Computed values

| compound | system | method | remark | ΔE_rem (minimum over sites found, any ligands supplied by the surface) [eV] |
|---|---|---|---|---|
| hydroxylated α-quartz SiO₂(0001) with 9.7 geminal silanols per nm², after adsorption of 2.8 HF per nm² | removal of one surface atom as H2O(g), surface area of 1.44 nm² per cell | HSE06//r2SCAN+rVV10 | not checked against measurements; an upper bound | 0.47 |
| H-terminated Si(111) (one H per top Si atom) with 7.8 H per nm² replaced by I | removal of one surface atom as SiI4(g), surface area of 1.15 nm² per cell | r2SCAN+rVV10 | not checked against measurements; an upper bound | 5.76 |
| AlN(10-10), with one OH on each top Al and one H on each top N, after adsorbing 1.1 HCl per nm² | removal of one surface atom as NH3(g), surface area of 0.93 nm² per cell | RPBE//r2SCAN+rVV10 | not checked against measurements; an upper bound; the starting surface has a lower form | -0.83 |
| initially clean Al(111) after adsorption of 3.6 F atoms per nm² | removal of one surface atom as AlF(g), surface area of 0.83 nm² per cell | RPBE//r2SCAN+rVV10 | not checked against measurements; a rebuilt layer, which a real surface needn't reach; an upper bound | 1.64 |
| TiN(100) surface carrying 22.4 adsorbed oxygen atoms per nm², with no adsorbates beforehand | removal of one surface atom as NO(g), surface area of 0.71 nm² per cell | RPBE//r2SCAN+rVV10 | not checked against measurements; a rebuilt layer, which a real surface needn't reach; an upper bound; the slab may be too thin | 4.52 |
| F-substituted β-Si₃N₄(0001) (rearranged, initially clean, 2.7 N replaced per nm², 3 F per replaced N) | removal of one surface atom as SiF4(g), surface area of 1.50 nm² per cell | HSE06//r2SCAN+rVV10 | not checked against measurements; a rebuilt layer, which a real surface needn't reach; an upper bound; this coverage is unstable against its neighbours, or a lower structure was missed | 5.17 |
| surface obtained by adsorbing 10.0 HCl per nm² on bare a-HfO₂ | removal of one surface atom as H2O(g), surface area of 1.20 nm² per cell | HSE06//r2SCAN+rVV10 | not checked against measurements; a rebuilt layer, which a real surface needn't reach; an upper bound; one patch of a glass that a learned potential made | 0.63 |
| initially clean W(110) after adsorption of 14.2 F atoms per nm² | removal of one surface atom as WF4(g), surface area of 0.85 nm² per cell | RPBE//r2SCAN+rVV10 | not checked against measurements; an upper bound | 2.81 |
| initially clean Cu(100) after adsorption of 15.8 H atoms per nm² | removal of one surface atom as CuH(g), surface area of 1.01 nm² per cell | rev-vdW-DF2//r2SCAN+rVV10 | not checked against measurements; a rebuilt layer, which a real surface needn't reach; an upper bound | 2.85 |
| initially bare InP(110), after adsorbing 2.0 HBr per nm² | removal of one surface atom as PBr3(g), 1.47 nm² cell | r2SCAN+rVV10 | not checked against measurements; an upper bound | 6.18 |
| initially bare α-Al2O3(0001), after replacing 2.9 O per nm² by 2 Cl each | removal of one surface atom as AlCl3(g), 1.37 nm² cell | HSE06//r2SCAN+rVV10 | not checked against measurements; an upper bound | 4.16 |
| initially bare NiSi(010), in the setting Pnma, whose b is the shortest axis, after adsorbing 10.6 I per nm² | removal of one surface atom as SiI4(g), 1.13 nm² cell | rev-vdW-DF2//r2SCAN+rVV10 | not checked against measurements; a rebuilt layer, which a real surface needn't reach; an upper bound; the starting surface has a lower form | 1.40 |
| initially bare wurtzite ZnO(10-10), after adsorbing 3.0 HF per nm² | removal of one surface atom as H2O(g), 1.34 nm² cell | RPBE//r2SCAN+rVV10 | not checked against measurements; an upper bound | 1.21 |
| bare buckled-dimer Ge(100), p(2×2) cell, following HCl adsorption to 6.3 × 10¹⁴ molecules cm⁻² | removal of one surface atom as GeCl4(g), surface area of 1.28 nm² per cell | r2SCAN+rVV10 | not checked against measurements; a rebuilt layer, which a real surface needn't reach; an upper bound | 2.44 |
| initially clean Ir(111) after adsorption of 7.9 F atoms per nm² | removal of one surface atom as IrF(g), surface area of 0.76 nm² per cell | RPBE//r2SCAN+rVV10 | not checked against measurements; an upper bound | 6.01 |
| initially bare Si0.5Ge0.5(100), with buckled dimers (p(2×2)), after adsorbing 4.9 HCl per nm² | removal of one surface atom as GeCl4(g), 1.23 nm² cell | HSE06//r2SCAN+rVV10 | not checked against measurements; a rebuilt layer, which a real surface needn't reach; an upper bound; one random arrangement of the alloy | 4.04 |
| (0001)-oriented 4H-SiC bearing a single OH on every first-layer Si, following ligand exchange of OH for F at an areal density of 6.1 × 10¹⁴ cm⁻² | removal of one surface atom as SiF(g), surface area of 0.98 nm² per cell | rev-vdW-DF2//r2SCAN+rVV10 | not checked against measurements; an upper bound; on the hexagonally stacked one of this polytype's two terraces; the starting surface has a lower form | 9.31 |
| Mo(110) precovered with 0.5 ML O in threefold hollow sites (2×1), with 14.3 Cl/nm² then adsorbed | removal of one surface atom as MoOCl4(g), surface area of 1.12 nm² per cell | RPBE//r2SCAN+rVV10 | not checked against measurements; a rebuilt layer, which a real surface needn't reach; an upper bound | 0.85 |
| initially clean Pt(111) after adsorption of 5.0 Cl atoms per nm² | removal of one surface atom as Pt(g), surface area of 0.80 nm² per cell | r2SCAN+rVV10 | not checked against measurements; an upper bound | 6.23 |
| initially bare amorphous InGaZnO4, after adsorbing 3.4 HBr per nm² | removal of one surface atom as H2O(g), 1.16 nm² cell | r2SCAN+rVV10 | not checked against measurements; a rebuilt layer, which a real surface needn't reach; an upper bound; one patch of a glass that a learned potential made | 2.03 |
| F-covered diamond(100) at 7.9 F atoms/nm², starting from the clean (2×1) symmetric-dimer surface | removal of one surface atom as CF(g), surface area of 1.01 nm² per cell | rev-vdW-DF2//r2SCAN+rVV10 | not checked against measurements; an upper bound; its electronic state is in doubt; r2SCAN+rVV10's magnetism here may be an artefact | 8.61 |
| initially bare CoSi2(111), ending in a Si-Co-Si trilayer, after adsorbing 16.4 F per nm² | removal of one surface atom as CoF3(g), surface area of 1.10 nm² per cell | r2SCAN+rVV10 | not checked against measurements; a rebuilt layer, which a real surface needn't reach; an upper bound; r2SCAN+rVV10's magnetism here may be an artefact | 6.66 |
| hydroxylated monoclinic ZrO₂ (1̄11) surface with 4.5 bridging OH/nm², after uptake of 6.0 HCl/nm² | removal of one surface atom as ZrCl4(g), surface area of 1.33 nm² per cell | r2SCAN+rVV10 | not checked against measurements; a rebuilt layer, which a real surface needn't reach; an upper bound | 5.35 |
| initially bare rutile TiO2(110), after adsorbing 7.8 HF per nm² | removal of one surface atom as H2O(g), 1.15 nm² cell | rev-vdW-DF2//r2SCAN+rVV10 | not checked against measurements; a rebuilt layer, which a real surface needn't reach; an upper bound; sensitive to the slab's thickness | 0.77 |